HSE06 run on NbSbO5 [Cmcm] finished: cell volume per atom = 13.6 A^3/atom
r2SCAN run on Cu2Ge2AsP3 [Pmn21, orthorhombic] finished: cell volume per atom = 19.1 A^3/atom
r2SCAN+rVV10 run on MgInAlS4 [Imma, orthorhombic] finished: cell volume per atom = 20.5 A^3/atom
r2SCANh run on LiZn2AlS4 [I-4] finished: cell volume per atom = 19.5 A^3/atom